First-principles data

Hf1 S1 Se1 in P3m1, trigonal, Bi substituting for S, +1.5% biaxial strain in the (0001) plane, 1/9 doping / PBE+D3(BJ) / lattice constant a: 3.715 Å / lattice constant c: 5.966 Å / mean distance from the doped site to its 3 nearest neighbours: 2.960 Å / change in volume per atom: 1.098 %
Pt2 Th1 in Fd-3m, cubic, La substituting for Th, 1-in-8 replacement / PBEsol / density of states within about 0.4 eV of the Fermi level: 0.733 states/eV per atom
Zn3SeTe2 in P3m1, neutral Te-on-Se antisite, 24-atom cell, from the pure elements / PBE / formation energy: 0.4 eV
CsPbICl2 in P4/mmm / PET-OMAD-S (machine-learned potential) / bulk modulus: 20 GPa
Bi2 O7 Ru2 in I4₁/amd, tetragonal, neutral Bi antisite on the Ru site, relative to the pure elements, supercell of 44 atoms / r2SCAN (remark: doubtful) / formation energy: 1.2 eV
Cl6 Cs1 Rb1 Sr2 in Amm2, orthorhombic / PET-MAD-S 1.6 (machine-learned potential) / volume: 33 Å³ per atom
MgAg2 in C2/m, (110) surface, 11.9 Å film / LDA (remark: doubtful) / density of states within about 0.2 eV of the Fermi level: 0.381 states/eV per atom
Al2 La1 O6 Y1 in R32, rhombohedral, Ge substituting for Al, 1-in-8 replacement / PBEsol / lattice constant a: 5.313 Å / lattice constant c: 12.92 Å / mean distance from the doped site to its 6 nearest neighbours: 1.894 Å / change in volume per atom: 0.627 %